Simulation summary

| formula | case | functional | remark | result |
|---|---|---|---|---|
| amorphous SiO2 with 4.1 OH per nm² | Sn atom (in a molecule with no bond to the surface; bonded to 4 N) of intact adsorbed Sn(NMe2)4, coverage 0.69 per nm² | PBEsol ΔSCF on r2SCAN+rVV10 geometries | not checked against measurements; one small patch, and a learned potential made the glass; the surface is metastable, as it has a lower form; at best metastable, as a reacted form is lower | core-level Sn 3d5/2 binding-energy shift (relative to Sn bonded to 4 N in gaseous Sn(NMe2)4) 0.87 eV |
| bare Cu(111) | ordered monolayer of the amine C6H7N (R-NH2 → RNH2*, R = phenyl) | rev-vdW-DF2 | not checked against measurements; a small difference, which magnifies errors; at one density or more, not every molecule is bonded to the surface | reaction energy ΔEr per molecule inserted into the monolayer (from 3.64 to 4.55 molecules/nm², negative if downhill) -0.8 eV; reaction energy ΔEr per molecule inserted into the monolayer (from 4.55 to 5.21 molecules/nm², negative if downhill) 0.5 eV |